Computed values

* Ga2Hf6Ru (P-62m, hexagonal): DFT (r2SCAN) formation enthalpy -0.43 eV per atom